First-principles data

When the (100) surface of Ni5Zn2As (I4/mmm) (7.2 Å film) is calculated with r2SCAN+rVV10, the WF is 4.77 eV.